Computed values

r²SCAN run on Sr2CdH6 (strontium cadmium hydride) [#164] finished: formation energy per atom = -0.37 eV atom⁻¹
GGA-PBEsol run on CaAg2SnS4 [I222] finished: formation energy per atom = -0.68 eV atom⁻¹
r²SCAN run on In2BP2As [#8] finished: formation energy per atom = -0.13 eV atom⁻¹
LDA run on BaSrTi2O6 (barium strontium titanium oxide) [#160] (remark: doubtful: it includes the strain energy of another functional's geometry) finished: formation energy per atom = -3.50 eV atom⁻¹
HSE06 run on CrSi [Pm-3m] (remark: doubtful: it includes the strain energy of another functional's geometry) finished: formation energy per atom = 0.23 eV atom⁻¹ [lab value: CrSi (P213): formation enthalpy = -53.3 kJ/mol (298 K, Knudsen effusion mass spectrometry)]
HSE06 run on Ba2LaTaO6 (barium lanthanum tantalum oxide) [#12] finished: formation energy per atom = -3.24 eV atom⁻¹
LDA run on Ga2AsSb [#160] finished: formation energy per atom = -0.21 eV atom⁻¹
vdW-DF3-opt2 run on Cu2ZrTe3 (copper zirconium telluride) [#11] finished: formation energy per atom = -0.46 eV atom⁻¹
SevenNet-0 (machine-learned potential) run on BaScO6I [P312] finished: formation energy per atom = -2.01 eV atom⁻¹
TM run on Cr4WC4N [#166] (remark: doubtful: it includes the strain energy of another functional's geometry) finished: formation energy per atom = 0.01 eV atom⁻¹
r²SCAN run on BaFe3O4 (barium iron oxide) [#65] (remark: doubtful: it includes the strain energy of another functional's geometry) finished: formation energy per atom = -1.63 eV atom⁻¹
MS0 run on BaCu2O3 (barium copper oxide) [#65] (remark: doubtful: it includes the strain energy of another functional's geometry) finished: formation energy per atom = -1.44 eV atom⁻¹